Computed values

At the transition-state theory on r2SCAN+rVV10 level, the reaction [C7H6O]* + Mo(CO)6 → [C7H6O]Mo(CO)5* + CO at a full inhibitor layer of benzaldehyde (bound by benzaldehyde → benzaldehyde*; 2.2 per nm²), less one molecule per cell, on clean (100) surface of TiN (1.78 nm² cell, gas at 10 Pa) (remark: not checked against measurements; with estimated vibrations) shows a base-10 logarithm of the reactive sticking coefficient, 250 °C of -0.5.

According to rev-vdW-DF2//r2SCAN+rVV10, the reaction Mn(EtCp)2 → Mn(EtCp)* + EtCp* (Mn(EtCp)2 = bis(ethylcyclopentadienyl)manganese) on bare Ru(0001) (1.01 nm² cell) (remark: r2SCAN+rVV10 missed its lab check on barriers; crowded by its periodic images; from a constrained structure, not a true saddle; the adsorbed molecule has a nearly broken bond) has a reaction barrier from the adsorbed state of 0.56 eV.

According to optB88-vdW//r2SCAN+rVV10, the reaction MoCl5 → MoCl4* + Cl* at a full inhibitor layer of pinacolborane (bound by HBpin → BC6H12O2* + ½ H2; 2.7 per nm²), less one molecule per cell, on bare W(110) surface (1.48 nm² cell) (remark: not checked against measurements; from a constrained structure, not a true saddle) has an E_TS − E(separated reactants) of -5.51 eV, a reaction barrier from the adsorbed state of 0.60 eV and a ΔE‡ shift of the TS level by the inhibitor (inhibited − uninhibited, best site on each) of 0.48 eV.

According to transition-state theory on rev-vdW-DF2//r2SCAN+rVV10, the reaction OMe* + MoOCl4 → MoOCl4(OMe)* (bound by one of its O in the place of that OMe) on α-cristobalite SiO₂(101) surface with 4.9 OCH₃ groups per nm² (1.63 nm² cell, gas at 10 Pa) (remark: this method missed its lab check on sticking probabilities; an unconfirmed saddle; with estimated vibrations) has an Arrhenius activation energy of the reaction from the adsorbed state at 250 °C of 1.19 eV, a log10[k(250 °C)/s⁻¹] for the adsorbed precursor state reacting of 0.4, a decadic logarithm of the reverse reaction rate constant, k in s⁻¹, at 250 °C of 2.2 and a log10 of forward reaction events per site per second at 250 °C, disregarding the reverse reaction of -9.0.

According to transition-state theory on ωB97M-V//r2SCAN+rVV10, the reaction [C6H6N]* + ZnEt2 → Et* + [C6H6N]ZnEt (ZnEt2 = diethylzinc) at a full inhibitor layer of aniline (bound by aniline + OH* → C6H6N* + H2O; 4.2 per nm²), less one molecule per cell, on amorphous HfO2 with 6.7 OH per nm² (1.19 nm² cell, gas at 10 Pa) (remark: not checked against measurements; no saddle was found; one patch of a glass that a learned potential made; the products lie above the transition state; with estimated vibrations) has a log10 of the net rate per site in s⁻¹ at 150 °C, ignoring competing reactions of -10.3, a log10 of the net rate per site in s⁻¹ at 250 °C, ignoring competing reactions of -7.6 and a log10 of the net rate per site in s⁻¹ at 350 °C, ignoring competing reactions of -5.7.

At the transition-state theory on rev-vdW-DF2//r2SCAN+rVV10 level, H2 adsorbed on β-Si3N4(0001) with 6.0 OH and 6.0 NH per nm², carrying the product of Mo(cht)(CO)3 → Mo(cht)(CO)2* + CO (1.50 nm² cell) (remark: not checked against measurements; the precursor's own reaction is doubtful; the slab has a lower form) shows a common logarithm of k_des in s⁻¹ for the molecularly adsorbed species leaving intact at 150 °C of 12.9, a common logarithm of k_des in s⁻¹ for the molecularly adsorbed species leaving intact at 250 °C of 12.8, a common logarithm of k_des in s⁻¹ for the molecularly adsorbed species leaving intact at 350 °C of 12.8 and a common logarithm of k_des in s⁻¹ for the molecularly adsorbed species leaving intact at 450 °C of 12.8.

According to r2SCAN+rVV10, the reaction RuCpEt(CO)2 → C9H9O2Ru* + H* (by C-H scission, with the H going to the surface's N; RuCpEt(CO)2 = dicarbonyl(cyclopentadienyl)(ethyl)ruthenium) on uncovered cubic TaN(100) in a distorted form (1.54 nm² cell) (remark: a structure isn't fully relaxed; the ideal slab's distortion is peculiar to this cell) has a d_TS(H–N) of the bond formed in the reaction of 1.25 Å, a C–H separation at the saddle point for the bond that breaks of 1.56 Å and a lower bound on ν_imag of the transition state of 1285 cm-1.

At the transition-state theory on optB88-vdW//r2SCAN+rVV10 level, the reaction [C4H3S]* + Ru(tmm)(CO)3 → [C4H3S]Ru(tmm)(CO)2* + CO (Ru(tmm)(CO)3 = tricarbonyl(trimethylenemethane)ruthenium) at a full inhibitor layer of thiophene (bound by thiophene → C4H3S* + ½ H2; 4.7 per nm²), less one molecule per cell, on bare Cu(111) (1.48 nm² cell, gas at 10 Pa) (remark: not checked against measurements; the separated products may be too high; with estimated vibrations) shows an E_A (Arrhenius) for volatile product desorption at 250 °C of 0.45 eV and a 250 °C desorption rate constant of the gaseous product, as log10(k/s⁻¹) of 10.2.

According to transition-state theory on HSE06-D3(BJ)//r2SCAN+rVV10, the reaction [C2H3O2]* + MoCl5 → Cl* + [C2H3O2]MoCl4* at a full inhibitor layer of acetic acid (bound by AcOH + OH* → C2H3O2* + H2O; 4.1 per nm²) on amorphous MoO₃ surface bearing 4.1 OH groups per square nanometer, a model of the native oxide on Mo metal (1.46 nm² cell, gas at 10 Pa) (remark: not checked against measurements; a structure isn't fully relaxed; from a constrained structure, not a true saddle; one patch of a glass that a learned potential made; the product can fall back, so it assumes a further step that takes 1 s; the reference layer relaxed to a lower form; with estimated vibrations) has a log10 of the net rate per site in s⁻¹ at 250 °C, ignoring competing reactions of -5.5, a log10 of the net rate per site in s⁻¹ at 400 °C, ignoring competing reactions of -7.3 and a log10 of the net rate per site in s⁻¹ at 550 °C, ignoring competing reactions of -8.4.

At the transition-state theory on r2SCAN+rVV10 level, MoCl5 adsorbed on a full inhibitor layer of ethanol (bound by EtOH + OH* → C2H5O* + H2O; 4.5 per nm²), less one molecule per cell, on hydroxylated m-ZrO₂(1̄11), bridging OH coverage 4.5 nm⁻² (1.33 nm² cell, gas at 10 Pa) (remark: not checked against measurements; with estimated vibrations) shows a log10 of the equilibrium fractional coverage of the molecular (non-dissociated) precursor state at 400 °C, ignoring its reactions of -0.7.

At the r2SCAN+rVV10 level, the reaction MoCl5 → MoCl4* + Cl* at a full inhibitor layer of butanethiol (bound by BuSH → C4H9S* + H*; 4.4 per nm²), less one molecule per cell, on bare NiSi(010), in the setting Pnma, whose b is the shortest axis (1.13 nm² cell) (remark: not checked against measurements; the reference layer relaxed to a lower form; the slab has a lower form) shows a reaction energy to the adsorbed products, relative to the separated reactants of -2.00 eV.